According to DD-PBE0 on HSE06 geometries, the P_Si–As_Si complex in quartz (SiO2) (No. 154) (charge +1, spin 1/2, about C1 symmetry, nucleus: Si with 4 O at 1.60 to 1.64 Å, 3.19 Å from the atom with the most spin) (remark: this charge is never the stable one; the isotropic part lacks core polarization) has a ²⁹Si isotropic hyperfine coupling constant of -22.8 MHz and an axial component b of the ²⁹Si hyperfine tensor (A∥ = a + 2b) of -1.82 MHz.
At the B2GP-PLYP-D3(BJ)//ωB97X-D3(BJ) level, the gas-phase dissociative ionization e⁻ + SiH2(OEt)2 → SiH(OEt)2 + H⁺ + 2 e⁻ (remark: not checked against measurements) shows a thermodynamic energy threshold E_thr at 0 K of 17.53 eV.
At the CCSD(T)//ωB97X-D3(BJ) level, the gas-phase dissociative ionization e⁻ + AlMe(tBu) → Al(tBu)⁺ + CH3 + 2 e⁻ (remark: not checked against measurements) shows a thermodynamic energy threshold E_thr at 0 K of 8.97 eV.
According to r2SCAN + transition-state theory, oxygen vacancy in amorphous In–Ga–O (In:Ga = 1:1) (sample #4, 180 atoms) (remark: a learned potential made the glass; not checked against measurements; corrected for the glass's own relaxation) has a log10 of the defect diffusion coefficient in cm²/s for charge state +2 at 100 °C of -21.8, a log10 of the defect diffusion coefficient in cm²/s for charge state +2 at 200 °C of -17.5, a log10 of the defect diffusion coefficient in cm²/s for charge state +2 at 300 °C of -14.6 and a log10 of the defect diffusion coefficient in cm²/s for charge state +2 at 400 °C of -12.7.
According to harmonic transition-state theory on rev-vdW-DF2, transfer of one H atom from adsorbed cyclo[C(CH2CH3)(SiH)CHCHCHCH] to the surface, giving cyclo[C(CH2CH3)(Si)CHCHCHCH]*, on the silicon-terminated (111) facet of CoSi2 (remark: this method missed its lab check on barriers) has a base-10 logarithm of the forward reaction rate constant in s⁻¹ at 200 °C of 3.2, a base-10 logarithm of the forward reaction rate constant in s⁻¹ at 300 °C of 4.9, a base-10 logarithm of the forward reaction rate constant in s⁻¹ at 400 °C of 6.1 and a common logarithm of the rate constant of the back reaction in s⁻¹ per site, at 300 °C and unit coverages of 3.0.
According to DD-RSH-CAM, P_O in wurtzite BeO (remark: the host's gap may be too wide; this method missed its lab check) has a (2+/3+) defect level above the top of the valence band of 3.95 eV, a (2+/3+) defect level below the bottom of the conduction band of 7.72 eV, a (+/2+) defect level above the top of the valence band of 4.31 eV, a (+/2+) defect level below the bottom of the conduction band of 7.36 eV, a (0/+) defect level above the top of the valence band of 4.59 eV and a (0/+) defect level below the bottom of the conduction band of 7.08 eV.
According to transition-state theory on rev-vdW-DF2//r2SCAN+rVV10, the reaction Ru(EtCp)2 → C14H17Ru* + H* (by C-H scission; Ru(EtCp)2 = bis(ethylcyclopentadienyl)ruthenium) on bare Cu(111) (0.88 nm² cell, gas at 10 Pa) (remark: this method missed its lab check on sticking probabilities; assumes that the H is carried off; crowded by its periodic images; with estimated vibrations) has a log10 of the net rate per site in s⁻¹ at 150 °C, ignoring competing reactions of -2.8, a log10 of the net rate per site in s⁻¹ at 250 °C, ignoring competing reactions of -2.4, a log10 of the net rate per site in s⁻¹ at 350 °C, ignoring competing reactions of -2.1 and a log10 of the net rate per site in s⁻¹ at 450 °C, ignoring competing reactions of -1.8.
At the HSE06-D3(BJ)//r2SCAN+rVV10 level, the etch step (*Si)2Si(OH)2 + H2O(g) → (*Si)Si(OH)3 + *SiH (H2O breaking the Si-Si back bond; once the site has reacted with 1 H2O) on (2×1) Si0.5Ge0.5(100) with one hydrogen atom chemisorbed on each atom of the surface dimers (initial d(Si–O) = 1.64 and 1.65 Å, d(Si–Si) = 2.36 and 2.36 Å at the reacting Si, 2.36 Å bond cleaved, 1.22 nm² supercell) (remark: not checked against measurements; one random arrangement of the alloy) shows an adsorption energy of the pre-reaction complex (negative if exothermic) of -0.50 eV and a ΔE (separated reactants → product) of -0.77 eV.